Calculated properties

r2SCAN+rVV10 run on a-Si3N4 with 4.3 NH2/nm² and 4.3 NH/nm², Si(NCO)4 adsorbed, 1.16 nm² of surface per supercell (remark: not checked against measurements; one patch of a glass that a learned potential made; the slab has a lower form) finished: molecular adsorption energy (negative if bound) = -0.98 eV
transition-state theory on optB88-vdW//r2SCAN+rVV10 run on hydroxylated α-cristobalite SiO2(101) (4.9 single silanols/nm²), reaction O-H* + Ru(tmm)(CO)3 → O-Ru(CO)3(tmm·H)* (Ru(tmm)(CO)3 = tricarbonyl(trimethylenemethane)ruthenium), 1.63 nm² supercell, gas pressure 10 Pa (remark: r2SCAN+rVV10 missed its lab check on sticking probabilities; the product can fall back, so it assumes a further step that takes 1 s; the saddle may be that of another motion) finished: lg(r_net / s⁻¹) per site, competing pathways excluded, T = 150 °C = -6.0, lg(r_net / s⁻¹) per site, competing pathways excluded, T = 250 °C = -6.9, lg(r_net / s⁻¹) per site, competing pathways excluded, T = 350 °C = -8.1, lg(r_net / s⁻¹) per site, competing pathways excluded, T = 450 °C = -8.8
transition-state theory on r2SCAN+rVV10 run on clean Cu(111) surface, reaction Ta(NtBu)(NMe2)3 → C10H26N4Ta* + H* (by C-H scission; Ta(NtBu)(NMe2)3 = (tert-butylimido)tris(dimethylamido)tantalum) at a full inhibitor layer of aniline (bound by aniline → C6H6N* + ½ H2; 5.4 per nm²), less one molecule per cell,, 1.48 nm² supercell, gas pressure 10 Pa (remark: not checked against measurements; with estimated vibrations) finished: activation energy for reaction out of the adsorbed state from the Arrhenius equation at 250 °C = 1.69 eV, log10 of the pre-exponential factor for the reaction from the adsorbed state in s⁻¹ at 250 °C = 11.1, base-10 logarithm of the unimolecular rate constant from the adsorbed state in s⁻¹ at 250 °C = -5.2, log10 of the reactive sticking coefficient at 250 °C = -19.3
transition-state theory on optB88-vdW//r2SCAN+rVV10 run on bare W(110), reaction [C4H9S]* + Mo(NtBu)2(NMe2)2 → NMe2* + [C4H9S]Mo(NtBu)2(NMe2) (Mo(NtBu)2(NMe2)2 = bis(tert-butylimido)bis(dimethylamido)molybdenum) at a full inhibitor layer of butanethiol (bound by BuSH → C4H9S* + ½ H2; 6.1 per nm²), 1.48 nm² cell, gas at 10 Pa (remark: not checked against measurements; an inhibitor lifts off the surface, over an unknown barrier; from a constrained structure, not a true saddle; with estimated vibrations) finished: activation energy for reaction out of the adsorbed state from the Arrhenius equation at 250 °C = 8.32 eV, base-10 logarithm of the unimolecular rate constant from the adsorbed state in s⁻¹ at 250 °C = -70.9, log10 of the reactive sticking coefficient at 250 °C = -83.8
transition-state theory on r2SCAN+rVV10 run on (0001) facet of wurtzite-type ZnO bearing 5.6 bridging hydroxyl (OH) groups per square nanometer, MoCl5 adsorbed on a full inhibitor layer of aniline (bound by aniline + OH* → C6H6N* + H2O; 4.9 per nm²), less one molecule per cell,, 1.44 nm² supercell, gas pressure 10 Pa (remark: not checked against measurements; the adsorbed precursor is ionized, so this holds only at about one per cell; the polar slab has an unscreened field; with estimated vibrations) finished: log10(equilibrium coverage) of the molecularly adsorbed species at 400 °C, as a fraction of sites and with reactions neglected = -6.3
transition-state theory on optB88-vdW//r2SCAN+rVV10 run on amorphous HfO2 with 6.7 OH/nm², reaction [C6H6N]* + HfCpCl3 → Cl* + [C6H6N]Hf(C5H5)Cl2 (HfCpCl3 = trichloro(cyclopentadienyl)hafnium) at a full inhibitor layer of aniline (bound by aniline + OH* → C6H6N* + H2O; 4.2 per nm²), 1.19 nm² supercell, gas pressure 10 Pa (remark: not checked against measurements; one patch of a glass that a learned potential made; with estimated vibrations) finished: lg(r_net / s⁻¹) per site, competing pathways excluded, T = 150 °C = -10.6, lg(r_net / s⁻¹) per site, competing pathways excluded, T = 250 °C = -9.1, lg(r_net / s⁻¹) per site, competing pathways excluded, T = 350 °C = -8.1
transition-state theory on r2SCAN+rVV10 run on O-terminated TiN(111) with 1 ML O on the sites of the next N layer and H on 1/3 of the O atoms, reaction O-[C6H11]* + HfCl4 → O-HfCl3* + [C6H11]Cl at a full inhibitor layer of 3-hexyne (bound by hexyne + H* → C6H11*; 3.1 per nm²), less one molecule per cell,, 1.62 nm² supercell, gas pressure 10 Pa (remark: not checked against measurements; from a constrained structure, not a true saddle; the final products' energy is unknown; with estimated vibrations) finished: lg(r_net / s⁻¹) per site, competing pathways excluded, T = 150 °C = -38.7, lg(r_net / s⁻¹) per site, competing pathways excluded, T = 250 °C = -31.6, lg(r_net / s⁻¹) per site, competing pathways excluded, T = 350 °C = -26.8
optB88-vdW//r2SCAN+rVV10 run on H-terminated 4H-SiC(0001) (one H per surface Si atom), reaction Si-H* + Hf(OtBu)4 → Si-Hf(OtBu)3* + tBuOH (Hf(OtBu)4 = tetrakis(tert-butoxo)hafnium), 1.56 nm² of surface per supercell (remark: not checked against measurements; on the hexagonally stacked one of this polytype's two terraces) finished: overall reaction energy, separated reactants to separated products = 0.71 eV
HSE06-D3(BJ)//r2SCAN+rVV10 run on amorphous MoO3 with 4.1 OH per nm² (a model of molybdenum's native oxide), carrying the product of O-H* + MoCl5 → O-MoCl4* + HCl (with that O pulled off the surface), reaction MoOCl4* + H2 → MoHOCl3* + HCl, 1.46 nm² cell (remark: not checked against measurements; one patch of a glass that a learned potential made; the precursor's own reaction is doubtful) finished: overall reaction energy, separated reactants to separated products = 0.38 eV
transition-state theory on rev-vdW-DF2//r2SCAN+rVV10 run on clean Co(0001) surface, reaction MoO2Cl2 → MoOCl2* + O* at a full inhibitor layer of butylphosphonic acid (bound by BuPO3H2 → PC4H10O3* + ½ H2; 5.4 per nm²), less one molecule per cell,, 1.47 nm² supercell, gas pressure 10 Pa (remark: not checked against measurements; from a constrained structure, not a true saddle; the inhibitors move aside, over an unknown barrier; the product can fall back, so it assumes a further step that takes 1 s; the top may be a constrained point on the way into the layer; with estimated vibrations) finished: lg(r_net / s⁻¹) per site, competing pathways excluded, T = 250 °C = -7.7, lg(r_net / s⁻¹) per site, competing pathways excluded, T = 400 °C = -9.0, lg(r_net / s⁻¹) per site, competing pathways excluded, T = 550 °C = -9.7
transition-state theory on optB88-vdW//r2SCAN+rVV10 run on Co native oxide surface model: wurtzite CoO(0001), 5.7 OH/nm², all bridging, tetrakis(dimethylamido)hafnium adsorbed on a full inhibitor layer of 3-hexyne (bound by hexyne + H* → C6H11*; 2.8 per nm²), less one molecule per cell,, 1.40 nm² of surface per supercell (remark: not checked against measurements; it binds more strongly between the inhibitors; rates may be too high at low temperature; this method nearly closes the oxide's gap; with estimated vibrations) finished: Arrhenius activation energy of molecular desorption at 250 °C = 1.08 eV, log10 of the molecular desorption rate constant in s⁻¹ at 150 °C = 6.2, log10 of the molecular desorption rate constant in s⁻¹ at 250 °C = 8.7, log10 of the molecular desorption rate constant in s⁻¹ at 350 °C = 10.4
RPBE//r2SCAN+rVV10 run on bare Ru(0001), reaction C8H20NSi* → CH2* + C7H18NSi* at a full inhibitor layer of butyl(dimethylamino)dimethylsilane (bound by SiMe2(nBu)(NMe2) → SiC8H20N* + ½ H2; 1.9 per nm²), 1.57 nm² cell (remark: r2SCAN+rVV10 missed its lab check on layers' densities and losses) finished: activation energy = 0.55 eV
rev-vdW-DF2//r2SCAN+rVV10 run on hydroxylated hexagonal La2O3(0001), with 10.0 OH per nm², reaction O-H* + MoF6 → O-MoF5* + HF (with that O pulled off the surface in the product's settled form), 1.20 nm² cell (remark: r2SCAN+rVV10 missed its lab check on barriers; a higher saddle may lie on the way; an unconfirmed saddle; includes a surface proton's move; the slab has a lower form; the surface has many forms, and lower ones may exist) finished: surface reaction barrier starting from the adsorbed state = 1.68 eV
transition-state theory on rev-vdW-DF2//r2SCAN+rVV10 run on bare NiAl(110) surface, reaction MoCl5 → MoCl4* + Cl* at a full inhibitor layer of butanethiol (bound by BuSH → C4H9S* + ½ H2; 6.5 per nm²), 0.92 nm² supercell, gas pressure 10 Pa (remark: not checked against measurements; a higher saddle may lie on the way; a surface atom is drawn up, over an unknown barrier; an unconfirmed saddle; the adsorbed precursor is ionized, so this holds only at about one per cell; the inhibitors move aside, over an unknown barrier; the product can fall back, so it assumes a further step that takes 1 s; with estimated vibrations) finished: lg(r_net / s⁻¹) per site, competing pathways excluded, T = 250 °C = -22.2, lg(r_net / s⁻¹) per site, competing pathways excluded, T = 400 °C = -20.4, lg(r_net / s⁻¹) per site, competing pathways excluded, T = 550 °C = -19.2
r2SCAN+rVV10 run on amorphous WO3 with 4.1 OH per nm² (a model of tungsten's native oxide), carrying the product of O-H* + RuCp2 → O-Ru(C5H5)* + CpH, reaction Ru(C5H5)* + H2 → RuH(C5H5)* + H* (with that H on an atom that held the fragment), 1.46 nm² of surface per supercell (remark: one patch of a glass that a learned potential made; the precursor's own reaction is doubtful) finished: Bader net atomic charge of the reacting O at the saddle point = -1.11 e, Bader net atomic charge of the reacting Ru at the saddle point = 0.92 e
transition-state theory on r2SCAN+rVV10 run on Si(100)-(2×1), with one H on each dimer atom, carrying the product of Si-H* + Ru(dmpd)2 → Si-Ru(dmpd)* + Hdmpd (with further changes of bonds), reaction RuH(dmpd)* + H2 → RuH2* + Hdmpd, 1.18 nm² supercell, gas pressure 10 Pa (remark: not checked against measurements; a higher saddle may lie on the way; includes a rearrangement of the surface; other bonds change too; the precursor's own reaction is doubtful) finished: activation energy for reaction out of the adsorbed state from the Arrhenius equation at 250 °C = 1.06 eV, log10 of the pre-exponential factor for the reaction from the adsorbed state in s⁻¹ at 250 °C = 14.8, base-10 logarithm of the unimolecular rate constant from the adsorbed state in s⁻¹ at 250 °C = 4.6, log10 of the site-normalised forward rate (s⁻¹) at 250 °C, reverse step neglected = -5.4
r2SCAN+rVV10 run on amorphous Al2O3 with 7.2 OH/nm², reaction O-[C3H9Si]* + InCp → O-In* + [C3H9Si]C5H5 (InCp = (cyclopentadienyl)indium) at a full inhibitor layer of (dimethylamino)trimethylsilane (bound by SiMe3(NMe2) + H* → SiC3H9* + C2H7N; 2.7 per nm²), less one molecule per cell,, 1.11 nm² of surface per supercell (remark: not checked against measurements; one patch of a glass that a learned potential made; the slab has a lower form) finished: transition-state level, with the zero of energy at the separated reactants = 1.63 eV, surface reaction barrier starting from the adsorbed state = 2.51 eV, reaction energy to the adsorbed products, relative to the separated reactants = 1.10 eV, overall reaction energy, separated reactants to separated products = 1.85 eV
transition-state theory on optB88-vdW//r2SCAN+rVV10 run on clean Pt(111) surface, reaction Hf(NMe2)4 → C8H23HfN4* + H* (by C-H scission; Hf(NMe2)4 = tetrakis(dimethylamido)hafnium) at a full inhibitor layer of acetic acid (bound by AcOH → C2H3O2* + ½ H2; 7.2 per nm²), 1.67 nm² supercell, gas pressure 10 Pa (remark: not checked against measurements; a product has no bond to the surface, and might desorb; an inhibitor lifts off the surface, over an unknown barrier; an unconfirmed saddle; includes a rearrangement of the surface; the inhibitors move aside, over an unknown barrier; with estimated vibrations) finished: log10 of the reverse rate constant in s⁻¹ at 250 °C = -0.9
optB88-vdW//r2SCAN+rVV10 run on clean (111) face of CoSi2 exposing a Si-Co-Si triple layer, MoO2Cl2 adsorbed on a full inhibitor layer of aniline (bound by aniline → C6H6N* + H*; 3.6 per nm²), less one molecule per cell,, 1.10 nm² of surface per supercell (remark: not checked against measurements; includes a rearrangement of the surface) finished: molecular adsorption energy (negative if bound) = -2.46 eV
transition-state theory on optB88-vdW//r2SCAN+rVV10 run on amorphous InGaZnO4 with 6.9 OH/nm², reaction [C6H5N]H* + Ru(EtCp)2 → [C6H5N]Ru(EtCp)* + EtCpH (Ru(EtCp)2 = bis(ethylcyclopentadienyl)ruthenium) at a full inhibitor layer of aniline (bound by aniline + OH* → C6H6N* + H2O; 4.3 per nm²), 1.16 nm² supercell, gas pressure 10 Pa (remark: not checked against measurements; from a constrained structure, not a true saddle; its electronic state is in doubt; one patch of a glass that a learned potential made; the final products' energy is unknown; the slab has a lower form; with estimated vibrations) finished: lg(r_net / s⁻¹) per site, competing pathways excluded, T = 150 °C = -62.3, lg(r_net / s⁻¹) per site, competing pathways excluded, T = 250 °C = -50.6, lg(r_net / s⁻¹) per site, competing pathways excluded, T = 350 °C = -42.7
transition-state theory on HSE06-D3(BJ)//r2SCAN+rVV10 run on hydroxylated monoclinic ZrO2(-111), with 4.5 bridging OH per nm², carrying the product of O-H* + Mo(MeCp)(CO)2(NO) → O-Mo(CO)2(NO)* + MeCpH, reaction Mo(CO)2(NO)* + H2 → Mo(CO)(NO)(H2)* + CO (with further changes of bonds, with the co-reactant's H-H bond parted), 1.33 nm² supercell, gas pressure 10 Pa (remark: not checked against measurements; the reference surface relaxed to a lower form) finished: activation energy for reaction out of the adsorbed state from the Arrhenius equation at 250 °C = 0.88 eV, base-10 logarithm of the unimolecular rate constant from the adsorbed state in s⁻¹ at 250 °C = 1.6, log10 of the reverse rate constant in s⁻¹ at 250 °C = 12.3, log10 of the reactive sticking coefficient at 250 °C = -10.3
transition-state theory on optB88-vdW//r2SCAN+rVV10 run on clean Ta(110) surface, reaction Ru(tmm)(CO)3 → C7H5O3Ru* + H* (by C-H scission; Ru(tmm)(CO)3 = tricarbonyl(trimethylenemethane)ruthenium), 1.23 nm² supercell, gas pressure 10 Pa (remark: r2SCAN+rVV10 missed its lab check on sticking probabilities; the adsorbed molecule has a nearly broken bond) finished: lg(r_net / s⁻¹) per site, competing pathways excluded, T = 150 °C = 4.2, lg(r_net / s⁻¹) per site, competing pathways excluded, T = 250 °C = 4.2, lg(r_net / s⁻¹) per site, competing pathways excluded, T = 350 °C = 4.1, lg(r_net / s⁻¹) per site, competing pathways excluded, T = 450 °C = 4.1
transition-state theory on optB88-vdW//r2SCAN+rVV10 run on Si0.5Ge0.5(100)-(2×1), with one H on each dimer atom, reaction Ge-H* + MoO2Cl2 → Ge-Cl* + MoHO2Cl, 1.22 nm² cell, gas at 10 Pa (remark: r2SCAN+rVV10 missed its lab check on sticking probabilities; one random arrangement of the alloy) finished: lg(r_net / s⁻¹) per site, competing pathways excluded, T = 150 °C = -4.2, lg(r_net / s⁻¹) per site, competing pathways excluded, T = 250 °C = -3.5, lg(r_net / s⁻¹) per site, competing pathways excluded, T = 350 °C = -3.0, lg(r_net / s⁻¹) per site, competing pathways excluded, T = 450 °C = -2.6